Calculated properties

DFT (LDA) run on Mo3Ta3C4N2 [#3] (remark: doubtful: it includes the strain energy of another functional's geometry) finished: energy of mixing from TaMoN2 and TaMoC2 in the Pmm2 structure = -110.9 meV/atom